{"formula": "half-Heusler HfRhSb", "xc": "optB86b-vdW", "calculated E_gap [eV]": 1.1}
{"formula": "Ba2Sr2Bi3SnO12", "sg": "R-3", "xc": "r2SCAN+rVV10", "polarization-dependent reflectance difference (555 nm) [points]": 2}
{"formula": "Zn3Al5SiSb3Te4", "sg": "Pm", "case": "wavelength: 248", "xc": "HSE06 with independent particles, at long wavelengths", "long-wavelength refractive index (HSE06-IPA)": 2.90, "long-wavelength birefringence in the independent-particle approximation with HSE06 bands": 0.015}
{"formula": "Mg4BeSe5", "sg": "I-4", "case": "temperature: 300", "xc": "r2SCAN+rVV10", "phonon thermal conductivity κph in the direction where it is highest, from the Boltzmann equation with r2SCAN at 300 K [W m-1 K-1]": 16.56, "isotropic average of the lattice thermal conductivity tensor at 300 K without isotopic disorder (phonon Boltzmann equation, r2SCAN meta-GGA) [W m-1 K-1]": 17.23, "four-phonon scattering fraction for heat-carrying modes at 300 K from the Boltzmann transport equation with r2SCAN [%]": 12.2, "phonon mean free path at which the normalized cumulative κL reaches 0.5 (BTE with r2SCAN, T = 300 K) [nm]": 165.8, "BTE-calculated LTC along the a axis at 300 K using r2SCAN [W m-1 K-1]": 16.56, "κph(300 K) parallel to b from the Peierls–Boltzmann equation at the r²SCAN level [W m-1 K-1]": 16.56}
{"formula": "Hf3Ti2TaN6", "sg": "R3m", "xc": "isotropic Eliashberg theory in r2SCAN", "superconducting critical temperature Tc from the isotropic Eliashberg equations [K]": 8.0}
{"formula": "CrTi2V2O8", "sg": "P1", "xc": "r2SCAN+U with the gap of HSE06, with independent particles", "extinction coefficient k of the film at 193 nm": 1.09, "thin-film refractive index (n) at λ = 193 nm": 2.41}
{"formula": "ordered Mg0.5Zn0.5O", "sg": "P-4m2", "xc": "HSE06", "volume per atom [Å^3/atom]": 12}
{"formula": "(010)-oriented C49 ZrSi2 surface", "xc": "r2SCAN", "surface energy per unit area [J/m^2]": 1.8}
{"formula": "La4Si2O7Te3", "sg": "I41/amd", "xc": "r2SCANh", "formation energy from the elements [eV/atom]": -3.0}
{"formula": "NaAgCu2O4", "sg": "C2/m", "case": "temperature: 300", "xc": "Boltzmann equation in PET-MAD, on a structure that the potential relaxed and DFT didn't", "coherence (tunnelling) conductivity normalised to total κL at 300 K (BTE, MLIP force constants) [%]": 2.79, "4ph share of the total scattering rate of heat-carrying phonons at 300 K (phonon BTE with an ML potential) [%]": 13.9, "κ-weighted median phonon MFP (MLIP, BTE, 300 K) [nm]": 14.3, "lattice thermal conductivity along the a axis at 300 K from the Boltzmann transport equation with a machine learning interatomic potential [W m-1 K-1]": 2.64, "MLIP-based phonon thermal conductivity in the b direction at 300 K from Boltzmann transport theory [W m-1 K-1]": 26.49, "lattice thermal conductivity κL in the c direction at 300 K from the phonon BTE with a machine learning interatomic potential [W m-1 K-1]": 3.13}
{"formula": "Sc2B2Se", "sg": "R-3m", "case": "(01-18) surface", "xc": "r2SCAN", "electron work function [eV]": 4.2}
{"formula": "(010)-oriented MnRuSn surface", "sg": "Cmcm", "xc": "r2SCAN", "electron work function [eV]": 4.8}
{"formula": "K4Ba3Bi7O21", "sg": "R3", "xc": "r2SCAN+rVV10", "polarization-dependent reflectance difference (555 nm) [points]": 0}
{"formula": "B3O2F5", "sg": "Cc", "xc": "r2SCAN", "electronic part of the relative permittivity (εel)": 1.90, "lowest Γ-point optical vibrational wavenumber [cm^-1]": 21, "highest Γ-point phonon frequency including LO–TO splitting [cm^-1]": 1486}
{"formula": "Ba2HfTaO6", "sg": "Fm-3m", "xc": "r2SCAN+rVV10", "volume per atom [Å^3/atom]": 14}
{"formula": "W6OsPt", "sg": "Pm-3", "xc": "r2SCAN", "TD-DFT optical penetration depth δp at λ = 30.4 nm [nm]": 15.1, "TD-DFT optical penetration depth δp at λ = 58.4 nm [nm]": 4.5, "R(30.4 nm) from TDDFT [%]": 0.66, "R(58.4 nm) from TDDFT [%]": 36.2}